| crystal | space group | functional | mean Fr Bader volume [Å³] | mean Li Bader volume [Å³] | mean Ce Bader volume [Å³] | mean I Bader volume [Å³] |
|---|---|---|---|---|---|---|
| Fr2LiCeI6 | Fm-3m | r2SCAN+U | 49.1 | 4.3 | 22.0 | 55.1 |